Simulation summary

r2SCAN meta-GGA run on BaSiO3 [R-3m], +1.2% biaxial strain in the (11-20) plane finished: lowest optical phonon at the zone centre (negative if imaginary) = -90.81 cm⁻¹, mean electronic relative permittivity = 3.660, long-wavelength refractive index (mean over directions) = 1.913 [experiment: unstrained BaSiO3 (P212121): refractive index = 1.67]